Relaxed structures from a DFT study of a free-standing 1.19 nm thick (110) film of ZrSi2 (Cmcm); 20 atomic layers, both faces Si-terminated and cut 0.37 Å above the next Si layer

They can include metastable forms, forms that only their symmetry keeps from distorting, and reference structures, such as a clean host or a free molecule. Many lattices were held, and may come from another functional.

A film (14 Si and 6 Zr atoms), relaxed in PBEsol:
20
Lattice="3.664 0 0 0 7.6568 0 0 0 26.1" pbc="T T F"
Si 0.916 5.93 7.471
Si 2.748 4.522 7.788
Si 0.916 1.876 8.734
Zr 2.748 7.382 9.084
Zr 0.916 4.381 9.906
Si 2.748 2.265 10.355
Si 0.916 7.176 11.035
Si 2.748 5.646 11.424
Si 0.916 2.711 12.188
Zr 2.748 0.617 12.712
Zr 0.916 5.262 13.388
Si 2.748 3.169 13.912
Si 0.916 0.233 14.676
Si 2.748 6.36 15.065
Si 0.916 3.615 15.745
Zr 2.748 1.499 16.194
Zr 0.916 6.154 17.016
Si 2.748 4.004 17.366
Si 0.916 1.358 18.312
Si 2.748 7.607 18.629

A film (14 Si and 6 Zr atoms), relaxed in r2SCAN:
20
Lattice="3.664 0 0 0 7.6568 0 0 0 26.1" pbc="T T F"
Si 0.916 5.949 7.381
Si 2.748 4.597 7.714
Si 0.916 1.86 8.728
Zr 2.748 7.383 9.059
Zr 0.916 4.369 9.854
Si 2.748 2.247 10.327
Si 0.916 7.131 11.028
Si 2.748 5.637 11.404
Si 0.916 2.717 12.186
Zr 2.748 0.621 12.708
Zr 0.916 5.258 13.392
Si 2.748 3.162 13.914
Si 0.916 0.243 14.696
Si 2.748 6.406 15.072
Si 0.916 3.633 15.773
Zr 2.748 1.51 16.246
Zr 0.916 6.153 17.041
Si 2.748 4.02 17.372
Si 0.916 1.283 18.386
Si 2.748 7.588 18.719
